Hf₄CN₂ in I4/mmm, #139 by DFT-LDA → lowest optical phonon at the zone centre (negative if imaginary) 130.3 cm⁻¹
Ga₄TeSe₃ in Cm, #8 by MACE-MPA-0+D3(BJ) (machine-learned potential) → lowest optical phonon at the zone centre (negative if imaginary) 20.88 cm⁻¹
CuSn₄ in Ccce, #68 by DFT (PBE) → lowest optical phonon at the zone centre (negative if imaginary) 31.91 cm⁻¹
Ta₃Ge₅Si in C2, #5 by PET-OMat-S (machine-learned potential) → lowest optical phonon at the zone centre (negative if imaginary) 85.63 cm⁻¹
Ga2AlP2As in P3m1 by PET-MAD-S 1.6 (machine-learned potential) → lowest optical phonon at the zone centre (negative if imaginary) 66.88 cm⁻¹
Nb2MoN3 in Cmcm by PET-MAD-S 1.6 (machine-learned potential) → lowest optical phonon at the zone centre (negative if imaginary) 165.8 cm⁻¹
graphite (C) in P63/mmc, sheet, 4 layers by r2SCAN+rVV10 → lowest optical phonon at the zone centre (negative if imaginary) 18.30 cm⁻¹
YSc2InN4 in C2/m by DFT (PBEsol) → lowest optical phonon at the zone centre (negative if imaginary) 117.1 cm⁻¹
CdSnSbBi in R3m, #160 by PET-MAD-S 1.6 (machine-learned potential) → lowest optical phonon at the zone centre (negative if imaginary) 29.44 cm⁻¹
HfVO₄ in P4̄2₁m, #113 by MACE-MPA-0 (machine-learned potential) → lowest optical phonon at the zone centre (negative if imaginary) 83.04 cm⁻¹
Hf3TiC4 in P4/mmm by DFT (PBEsol) → lowest optical phonon at the zone centre (negative if imaginary) 111.6 cm⁻¹
InGa₂Al₂Sb₅ in R3m, #160 by PET-OMat-S+D3(BJ) (machine-learned potential) → lowest optical phonon at the zone centre (negative if imaginary) 27.63 cm⁻¹
Zn₅S₂Se₂Te in R3m, #160 by MACE-MPA-0 (machine-learned potential) → lowest optical phonon at the zone centre (negative if imaginary) 32.41 cm⁻¹
MoGeSi in Cmcm, #63 by DFT (PBE) → lowest optical phonon at the zone centre (negative if imaginary) 150.5 cm⁻¹
FeNi₆ in C2/m, #12 by PET-OMat-S (machine-learned potential) → lowest optical phonon at the zone centre (negative if imaginary) 133.8 cm⁻¹
NbWGe₂Si₂ in Amm2, #38 by MACE-MPA-0 (machine-learned potential) → lowest optical phonon at the zone centre (negative if imaginary) 128.1 cm⁻¹